{"formula": "OH-terminated α-cristobalite SiO2(101), 4.9 single SiOH/nm²", "case": "reaction O-W(NtBu)2(NMe2)* + OH → O-W(NtBu)2(OH)* + NMe2 (ligand's substitution by a radical; following O-H* + W(NtBu)2(NMe2)2 → O-W(NtBu)2(NMe2)* + HNMe2; the grafted W is bonded to one O of the surface), surface cell area 1.63 nm²", "xc": "transition-state theory on ωB97M-V//r²SCAN+rVV10", "remark": "not checked against measurements; depends on whether the radical takes a hydrogen bond; the products lie above the transition state; the surface has already gained unpaired spins", "common logarithm of the rate constant in s⁻¹ for the adsorbed reactant to cross the barrier at 100 °C": 8.0, "common logarithm of the rate constant in s⁻¹ for the adsorbed reactant to cross the barrier at 200 °C": 9.2, "common logarithm of the rate constant in s⁻¹ for the adsorbed reactant to cross the barrier at 300 °C": 10.0, "common logarithm of the rate constant in s⁻¹ for the adsorbed reactant to cross the barrier at 400 °C": 10.5}
{"formula": "adsorbed CHNH → adsorbed HCN + adsorbed H on θ-CuAl2(101) with Al/Cu termination", "xc": "harmonic transition-state theory on rev-vdW-DF2", "remark": "this method missed its lab check on barriers", "log10 kf(200 °C) in s⁻¹": 1.1, "log10 kf(300 °C) in s⁻¹": 3.2, "log10 kf(400 °C) in s⁻¹": 4.7, "log10 of the reverse reaction rate per site in s⁻¹ at unit coverages and 300 °C": 2.5}
{"formula": "cubic CuZn", "sg": "Pm-3m, #221", "case": "(111) cleavage, interlayer spacing 0.84 Å at the cut, Zn termination on one face and Cu on the other", "xc": "r²SCAN", "cleavage stress σ at an opening of 0.15 Å (unrelaxed) [GPa]": 11.2, "cleavage stress σ at an opening of 0.3 Å (unrelaxed) [GPa]": 16.6, "cleavage stress σ at an opening of 0.45 Å (unrelaxed) [GPa]": 18.8, "cleavage stress σ at an opening of 0.6 Å (unrelaxed) [GPa]": 19.5, "cleavage stress σ at an opening of 0.8 Å (unrelaxed) [GPa]": 18.8, "cleavage stress σ at an opening of 1.05 Å (unrelaxed) [GPa]": 17.0}
{"formula": "isolated Al adatom at the A-type step (square microfacet) of Zn(0001)", "xc": "GGA-PBEsol", "remark": "the same calculation in r2SCAN+rVV10 missed its lab check on metal adatoms; the adatom is metastable, as it's lower once it enters or rearranges the surface", "atomic adsorption energy at the ascending step edge, relative to the free atom (negative if bound) [eV]": -3.328}
{"formula": "bare MgO(100)", "case": "ordered monolayer of the thiol C12H26S (R-SH → RS* + H*, R = dodecyl, H* on a surface anion), 3.79 molecules per nm², 1 per cell", "xc": "rev-vdW-DF2", "remark": "this kind of calculation missed its lab check; such tilts were far too large; protons moved, so the layer isn't quite the equation's product", "θ_tilt of the chains (vs surface normal) [°]": 48}
{"formula": "reaction of neutral HF with SiF3-CF3 in water that breaks the Si-C bond (cluster model of an as-made or post-plasma low-k film)", "case": "3 additional explicit water molecules, 1 M etchant, associative mechanism", "xc": "LC-ωPBE-D3(BJ)/SMD//B3LYP-D4", "remark": "this method missed its lab check; no saddle was found, so a constrained structure stands in for it; in ωB97M-V/SMD it lies below a neighboring minimum, so is no barrier from that side", "free energy of TS1 with respect to the isolated reactants at 25 °C (Si–F formation with 2 H transfers) [kJ mol⁻¹]": 32.4}
{"formula": "reaction Al(C2H5)3* → Al(C2H5)2* + C2H5* on Al-terminated γ-TiAl(110) precovered with 3.7 N(CH3)2 per nm²", "case": "1.37 nm² surface supercell", "xc": "harmonic transition-state theory on rev-vdW-DF2", "remark": "this method missed its lab check on clean surfaces' barriers; it may split as it lands; the barrier may be far too high, as the path may not begin at the reactant's lowest pose; the layer rearranges into a higher form than its reference, and a lower one may exist; getting through the layer probably has a higher barrier; may be too fast, as any rise to the separated fragments isn't counted", "log10 kf(200 °C) in s⁻¹": 2.6, "log10 kf(300 °C) in s⁻¹": 4.0, "log10 kf(400 °C) in s⁻¹": 5.0}
{"formula": "elementary step CH3CH2OH* → CH3CHOH* + H* on N(CH3)2-covered Mo(110) with 4.5 preadsorbed N(CH3)2 per nm²", "case": "1.12 nm² surface supercell", "xc": "RPBE//rev-vdW-DF2", "remark": "not checked against measurements; the layer rearranges into a higher form than its reference, and a lower one may exist", "ΔrE for separately adsorbed species [eV]": 0.65}
{"formula": "a-InGaZnO4 obtained at a quenching rate of 3 K ps⁻¹", "case": "O atom (bonded to 1 In, 1 Ga and 2 Zn; 3.75 Å from the defect) at interstitial H (charge -1; as H on metal; nearest metals In at 1.8 Å, Zn at 2.5 Å, Ga at 2.9 Å, In at 3.1 Å and Ga at 3.1 Å)", "xc": "r²SCAN", "remark": "such values missed their lab check; a learned potential made the glass; usually not the lowest form at this charge; includes a lasting rearrangement of the glass; the sign means little, as η is near 1", "¹⁷O quadrupole coupling C_Q (eQV_zz/h) [MHz]": -3.20, "quadrupolar asymmetry": 0.93}
{"formula": "one Pt interstitial in carbon-doped oxide (SiCOH) with one in four bridges being CH2", "case": "charge state +1, EF at midgap, averaged over the lowest-energy site of each cell", "xc": "r²SCAN", "remark": "not checked against measurements; the glass is a bond-switching model", "solution energy relative to bulk Pt [eV]": 4.25, "insertion energy relative to an isolated Pt atom [eV]": -1.42}
{"formula": "amorphous In-Ga-Zn oxide (In:Ga:Zn = 2:1:3)", "case": "O atom (bonded to 1 In, 1 Ga and 2 Zn; 2.62 Å from the defect) at interstitial H (charge -1; as H on metal; nearest metals Zn at 1.6 Å, Zn at 1.7 Å, Zn at 2.8 Å, Zn at 2.8 Å and Ga at 3.0 Å)", "xc": "r²SCAN", "remark": "such values missed their lab check; a learned potential made the glass; usually not the lowest form at this charge", "¹⁷O quadrupole coupling C_Q (eQV_zz/h) [MHz]": 1.93, "quadrupolar asymmetry": 0.65}
{"formula": "surface step Mo(PF3)6* → Mo(PF3)5* + PF3* on Si-terminated tetragonal MoSi2(112) with a preadsorbed H coverage of 2.4 nm⁻²", "case": "1.65 nm² surface supercell", "xc": "harmonic transition-state theory on rev-vdW-DF2", "remark": "this method missed its lab check on clean surfaces' barriers; may be too fast, as any rise to the separated fragments isn't counted", "log10 kf(200 °C) in s⁻¹": 0.0, "log10 kf(300 °C) in s⁻¹": 2.3, "log10 kf(400 °C) in s⁻¹": 4.0, "log10 of the probability of reaction per impinging gas molecule at 300 °C, provided the layer does not block it": -11.3}
{"formula": "aluminum nitride", "case": "(Si_Al–Ti_Al) defect complex, charge +1, spin 1/2, about C1 symmetry, nucleus: Si with 4 N at 1.75 to 1.78 Å, part of the defect, 3.19 Å from the atom with the most spin", "xc": "DD-PBE0 on HSE06 geometries", "remark": "the isotropic part lacks core polarization", "isotropic ²⁹Si hyperfine parameter A_iso [MHz]": -20.3, "anisotropic ²⁹Si hyperfine constant b (A∥ = a + 2b) [MHz]": -1.23}
{"formula": "first intermediate in the aqueous cleavage of the Si-N bond of Si(SiH3)2(NH2)-NHSiH3 (a cluster model of silicon-rich nitride) by H3PO4", "case": "3 further explicit waters, etchant at 1 mol/L, associative path; at this point: adduct", "xc": "B3LYP-D4/C-PCM", "Si–N distance to the leaving group [Å]": 1.759, "Si–O distance to the incoming group [Å]": 1.830, "bond angle between the newly attached and departing groups [°]": 88}
{"formula": "OsAl", "sg": "Pm-3m", "case": "In migration by the vacancy mechanism, on Os's site, paired with a vacancy of Os", "xc": "RPBE on r²SCAN geometries", "remark": "not checked against measurements", "vacancy–solute binding energy, positive for attraction [eV]": 0.25}
{"formula": "Ge(111) whose top-layer Ge atoms each carry one H", "case": "etch step (*Ge)SiI3 + I(g) → *Ge• + SiI4(g) (I• breaking the last Si-Ge back bond, from the Si side), surface unit cell of 1.25 nm²", "xc": "rev-vdW-DF2//r²SCAN+rVV10", "remark": "r2SCAN+rVV10 missed its lab check on barriers; a barrierless path may exist; semilocal DFT tends to lower or remove radicals' barriers", "activation energy from the adsorbed state [eV]": 0.37, "largest cumulative energy rise from any state to a later one on the reaction and desorption pathway [eV]": 0.41}
{"formula": "gas-phase ligand exchange Co(tmeda)Cl2 + SiH2I2 → Co(tmeda)ClI + SiH2ClI", "case": "tmeda: tetramethylethylenediamine", "xc": "ωB97M-V//ωB97X-D3(BJ)", "remark": "not checked against measurements", "enthalpy change of the reaction at 298 K [kJ mol⁻¹]": -30.0, "free enthalpy of reaction ΔrG at 100 °C and 1 bar [kJ mol⁻¹]": -32.5, "free enthalpy of reaction ΔrG at 200 °C and 1 bar [kJ mol⁻¹]": -33.0, "free enthalpy of reaction ΔrG at 300 °C and 1 bar [kJ mol⁻¹]": -33.5, "free enthalpy of reaction ΔrG at 400 °C and 1 bar [kJ mol⁻¹]": -34.0}
{"formula": "amorphous In-Ga oxide (In:Ga = 2:1)", "case": "O atom (bonded to 4 In at 2.13 to 2.32 Å) (the lower in coupling of 2 such), defect-free, quenched sample 3", "xc": "r²SCAN", "remark": "such values missed their lab check; a learned potential made the glass", "¹⁷O quadrupole coupling C_Q (eQV_zz/h) [MHz]": 2.11, "quadrupolar asymmetry": 0.30}
{"formula": "the fourth intermediate in the aqueous cleavage of the Si-N bond of SiF2-NH in the ring SiF2NH(SiH2NH)3 (a cluster model of silicon nitride) by HF2⁻", "case": "3 further explicit waters, etchant at 1 mol/L, associative path; at this point: adduct", "xc": "B3LYP-D4/C-PCM", "Si–N distance to the leaving group [Å]": 1.961, "Si–O distance to the incoming group [Å]": 1.868, "bond angle between the newly attached and departing groups [°]": 83}
{"formula": "monoclinic zirconia", "sg": "P2_1/c, #14", "case": "(C_O–Ti_Zr) defect complex, charge +1, spin 1/2, on the O site with 3 Zr at a mean 2.09 Å, about C1 symmetry, nucleus: Zr with 6 O at 2.04 to 2.28 Å and 1 C at 2.39 Å, 2.39 Å from the atom with the most spin", "xc": "HSE", "remark": "hardly checked against measurements for such a metal; this charge is never the stable one; the isotropic part is numerically unsure by about 3 MHz; the isotropic part lacks core polarization", "smallest-magnitude principal value of the ⁹¹Zr hyperfine tensor [MHz]": -9.62, "⁹¹Zr hyperfine interaction tensor eigenvalue of second-largest magnitude [MHz]": -10.1, "largest-magnitude principal value of the ⁹¹Zr hyperfine tensor [MHz]": -17.9}
{"formula": "amorphous phase of In-Ga-Zn-O with 3:2:1 cation stoichiometry", "case": "O atom (bonded to 1 Ga and 2 Zn; 3.19 Å from the defect) at interstitial H (charge -1; as a hydroxyl; nearest metals In at 2.4 Å, Zn at 2.4 Å, In at 2.5 Å, Ga at 2.6 Å and In at 3.1 Å)", "xc": "r²SCAN", "remark": "such values missed their lab check; a learned potential made the glass; metals trap two of the electrons, and in HSE06 such forms are almost never as stable as charge +1; the sign means little, as η is near 1", "¹⁷O quadrupole coupling C_Q (eQV_zz/h) [MHz]": 4.14, "quadrupolar asymmetry": 0.98}
{"formula": "orthorhombic rhodium silicide", "sg": "Pnma, #62", "case": "Cd diffusing by the vacancy mechanism, substitutional on the Si site, paired with a Si vacancy, b < a < c setting", "xc": "r²SCAN", "remark": "not checked against measurements; activation energies built on it missed their lab check", "activation energy for migration in the [010] direction [eV]": 1.17, "upper bound on the migration barrier for three-dimensional diffusion [eV]": 2.32, "E_saddle,max (solute hops) − E_min (solute–vacancy pair) [eV]": 0.48}
{"formula": "single Ag impurity atom in glassy SiOₓ with x = 1.5", "case": "midgap Fermi level", "xc": "r²SCAN+rVV10 on r²SCAN geometries", "remark": "not checked against measurements; the glass is a bond-switching model; charge or spin leaves the guest in some cells", "ground-state charge state [e]": 0.00}
{"formula": "β-phase Si3N4 (0001) surface with areal densities of 6.0 NH2/nm² and 6.0 NH/nm²", "case": "band of the free N-H stretch of hydrogen-bonded NH2 bonded to Si (the lower in wavenumber of 2 such; one mode per cell) at the reacting site before the step N-H* + N-Hf(NH2)3* → (N)2Hf(NH2)2* + NH3 (earlier: HfCl4 binds at N-H and loses Cl as HCl, then NH3 replaces the grafted group's Cl with NH2, releasing HCl (three times)), 1.5 nm² supercell", "xc": "r²SCAN+rVV10", "mean bond distance of the stretching bonds [Å]": 1.015, "bond-projected interatomic force constant in Cartesian coordinates [eV/Å²]": 40.7}
{"formula": "amorphous In2O3", "case": "10 O atoms (those within 4 Å of the defect) at an O vacancy (charge 0; the missing O was bonded to 4 In; nearest metals In at 1.9 Å, In at 2.0 Å, In at 2.4 Å, In at 2.5 Å and In at 3.6 Å)", "xc": "r²SCAN", "remark": "not checked against measurements; a learned potential made the glass; it may ionize in a larger cell", "average O 1s XPS binding-energy shift (initial-state approximation, referenced to the same atoms without the defect) [eV]": 0.13}
{"formula": "hydroxylated w-ZnO(0001) with a bridging OH coverage of 5.6 nm⁻²", "case": "C atom (in C10H14InO4; bonded to O and 2 C; one of 4 alike) of the adsorbed product of the step O-H* + In(acac)3 → O-In(acac)2* + Hacac, at a coverage of 0.92/nm²", "xc": "r²SCAN ΔSCF on r²SCAN+rVV10 geometries", "remark": "not checked against measurements; the slab has an unscreened polarization field; the product may have lower forms; less sure, as electrons probably drifted into a level that the hole pulls down", "core-level C 1s binding-energy shift (relative to C bonded to O and 2 C in gaseous In(acac)3) [eV]": -1.67, "final-state (screening) part of the C 1s shift (relative to C bonded to O and 2 C in gaseous In(acac)3) [eV]": -1.07}
{"formula": "Co at the Ir(111)/TiN(001) coincidence interface", "case": "areal solute density 1/1.02 nm⁻², commensurate 16:11 surface cells, θ = 4.3°, ε(TiN) = 3.6%, 0.3%", "xc": "r²SCAN", "remark": "not checked against measurements; an idealized interface, with no sites tried inside the TiN", "solute segregation energy to the lowest-energy site from a substitutional site in bulk Ir (negative if bound) [eV]": -0.17}
{"formula": "SiMe3(NMe2) adsorbed on bare ZrN(100)", "case": "coverage 0.73 per nm², intact", "xc": "r²SCAN+rVV10", "remark": "this method missed its lab check", "Ead (negative values indicate attraction to the surface) [eV]": -1.38}
{"formula": "gas-phase ion-pair formation e⁻ + CuF(hfac) → CuF⁺ + hfac⁻ + e⁻", "case": "hfac: hexafluoroacetylacetonato", "xc": "ωB97M-V//ωB97X-D3(BJ)", "remark": "not checked against measurements", "minimum energy thermochemically required for the reaction at 0 K [eV]": 9.55}
{"formula": "V_O near the interface of amorphous HfO2 deposited on monolayer WS2", "case": "site in the amorphous HfO2 film, 5.1 Å off interface 2, CN = 3 (Hf)", "xc": "HISS", "remark": "one site in one model; one charge is only metastable; the same calculation in HSE06 missed its lab check", "trap level Et(+1/0) measured from EV of the WS2 monolayer [eV]": 2.51}
{"formula": "α-gallium oxide", "sg": "R-3c, #167", "case": "point defect Zn_Ga, q = +1, S = 2/2, without phonon–carrier scattering, orientational average", "xc": "PBEsol (partly with r²SCAN force constants) + T-matrix and Boltzmann transport", "remark": "the same calculation in r2SCAN missed its lab check on dopants that give free carriers; the defect's scattering is probably a little low; leaves out scattering by the defect's spin or reorientation; the change in the bonds probably reaches beyond the atoms calculated; sensitive to a small gap between the defect's levels", "defect concentration for a 10% reduction in lattice thermal conductivity at 300 K [per cm³]": 1.4e+20}
{"formula": "O interstitial defect near the Al2SiO5–GaN(0001) interface", "case": "0.4 Å into the amorphous Al2SiO5 from interface 2, the N face, (000-1), of GaN against Al2SiO5, bonded to 1 H + 1 N at charge 0, bonded to 2 Al at charge -2, Fermi level at the VBM of GaN, against O2 molecules", "xc": "HSE", "remark": "one site in one model; includes a wider rearrangement of the stack; not checked against measurements", "formation energy for a defect charge of -2 [eV]": 1.64}